First-principles data

Sc2TeO6 in #150 / Boltzmann equation in r2SCAN / share of the lattice thermal conductivity that is tunnelling between modes at 300 K by the Boltzmann equation in r2SCAN 7.41 % / ratio of the best direction's lattice thermal conductivity to the worst's at 300 K by the Boltzmann equation in r2SCAN 1.14 / lattice thermal conductivity in its worst direction at 300 K by the Boltzmann equation in r2SCAN 6.90 W/(m K) / mean width of the phonons, as a share of their frequency, in r2SCAN at 300 K 1.3 % / mean lattice thermal conductivity at 300 K by the Boltzmann equation in r2SCAN 7.22 W/(m K)